r2SCAN+rVV10 shifted to the HSE06 gap gives manganese gallium aluminum selenide (MnGaAlSe4) in I-4 a refractive index at 589 nm (across c) of 2.59 and a refractive index at 589 nm (along c) of 2.58.
r2SCAN+U predicts that rubidium uranium plutonium oxide (RbUPuO6) in C2/m has an electrons per atom (filled shells, Rb 4p) of 6.0, a band centre from the valence band top (filled shells, Rb 4p) of -10.11 eV, an electrons per atom (filled shells, U 6d) of 1.7, a band centre from the valence band top (filled shells, U 6d) of -3.58 eV, an electrons per atom (filled shells, U 5f) of 2.4 and a band centre from the valence band top (filled shells, U 5f) of -2.27 eV.
r2SCAN meta-GGA predicts that ZrTi2O6 in Cm has an elastic constant (C11) of 297 GPa, an elastic constant (C12) of 123 GPa, an elastic constant (C13) of 129 GPa, an elastic constant (C22) of 312 GPa, an elastic constant (C23) of 112 GPa and an elastic constant (C33) of 269 GPa.
r2SCAN meta-GGA predicts that Ho3Cu4Sn4 in Immm has an interband ε2 (3 eV) of 18 and an interband ε2 (5 eV) of 8.7.
HSE06 hybrid DFT predicts that magnesium chromium iodide (Mg2CrI6) in C2/m has a theoretical band gap of 2.4 eV.
r2SCAN meta-GGA predicts that Cu2(HF)2(HF2)F2 in C2/c has a magnetic moment of 0.1 μB per atom.
r2SCAN meta-GGA predicts that Ti6MnAl2 intermetallic in P-62m has a field gradient Vzz (Mn) of 7.08 ×10²¹ V/m², a field gradient's asymmetry (Mn) of 0.05, a quadrupole coupling size (Mn) of 56.5 MHz, a highest NQR line (Mn) of 16.9 MHz, a field gradient Vzz (Al) of 3.08 ×10²¹ V/m² and a field gradient's asymmetry (Al) of 0.06.
r2SCAN meta-GGA gives La2Au4Zn3Ga intermetallic in P-4m2 an interband ε2 (3 eV) of 5.6 and an interband ε2 (5 eV) of 7.4.
r2SCAN+U predicts that MgCrTiP3O12 in R3c has an electrons per atom (filled shells, Cr 3d) of 4.0, a band centre from the valence band top (filled shells, Cr 3d) of -2.30 eV, an electrons per atom (filled shells, Ti 3d) of 1.9, a band centre from the valence band top (filled shells, Ti 3d) of -4.85 eV, an electrons per atom (filled shells, P 3p) of 1.0 and a band centre from the valence band top (filled shells, P 3p) of -6.07 eV.
r2SCAN meta-GGA gives La3MnPt8 intermetallic in R3m a states at the Fermi level per eV per atom of its element (La 5d) of 0.36, a states at the Fermi level per eV per atom of its element (La 4f) of 0.060, a states at the Fermi level per eV per atom of its element (Mn 3d) of 0.18 and a states at the Fermi level per eV per atom of its element (Pt 5d) of 0.30.
HSE06 hybrid DFT predicts that samarium nickel bromide (Sm6NiBr10) in P-1 (remark: 4f levels left out) has a theoretical band gap of 0.6 eV.
r2SCAN+rVV10 gives MnK2Sb2Se6 in C2/m a quadrupole coupling size (Mn) of 18.7 MHz, a highest NQR line (Mn) of 5.57 MHz, a field gradient Vzz (Sb) of 0.78 ×10²¹ V/m², a field gradient's asymmetry (Sb) of 0.32, a quadrupole coupling size (Sb) of 10.2 MHz and a highest NQR line (Sb) of 3.00 MHz.